DFT results

crystal	symmetry	functional	remark	magnetization M [μ_B/atom]
Zn13Li6O16	P-43n	DFT-r2SCAN	-	0.00
yttrium oxide fluoride	P21/m	DFT-r2SCAN	-	0.00
AuPt9As2Se6	P1	DFT-PBEsol	-	0.00
V2TiCrRbO8	Cm	DFT-r2SCAN	-	0.00
ZnGe8S	Imm2	DFT-r2SCAN	-	0.00
MoLu2O6	P2/c	DFT-r2SCAN	-	0.00
Mo6Nb8O7	P4/mmm	DFT-r2SCAN	-	0.00
Al5SbTe2	I-42m	r²SCAN+rVV10	-	0.00
LaTlTeSe	F-43m	r²SCAN+rVV10	-	0.00
Sb3Te4	R-3m	vdW-DF-cx	-	0.00
rock salt cerium monocarbide	-	DFT-r2SCAN	-	0.00
MgCdSb4	P21	r²SCAN+rVV10	-	0.00
PtIrTeSe3	Pm	DFT-r2SCAN	-	0.00
Ga4Zn3CuBa16N16	Imm2	optB86b-vdW	-	0.00
Hf7CeO16	P1	DFT-r2SCAN	-	0.00
Re3Si4Te3	Im-3m	HSEsol	-	0.00
VHfN3	C2/c	DFT-r2SCAN	-	0.00
Co3Pb2BaGe3O12	P63	r²SCAN+U	the magnetic order is undecided	0.00
Rb2WO3(TeO3)	P213	DFT-HSE06	-	0.00
titanium trisulphide	P21/m	rev-vdW-DF2	-	0.00
calcium manganese oxide	Cmcm	r²SCAN+U	-	0.60
KCsI2	R-3m	r²SCAN+rVV10	-	0.00
MoInZnNaN4	Pc	DFT-HSE06	-	0.00
Y5SiS4	I4/m	DFT-r2SCAN	-	0.00